Within HSE, In<sub>Al</sub> in sapphire (Al<sub>2</sub>O<sub>3</sub>) (charge +1, spin 1/2, about C1 symmetry, nucleus: Al with 6 O at 1.85 to 1.97 Å, 3.33 Å from the atom with the most spin) (remark: the isotropic part lacks core polarization) is found to have a ²⁷Al principal hyperfine constant A<sub>ii</sub> (smallest in magnitude) of -8.56 MHz, a principal ²⁷Al hyperfine coupling of second-largest magnitude of -10.6 MHz and a largest-magnitude principal value of the ²⁷Al hyperfine tensor of -10.9 MHz.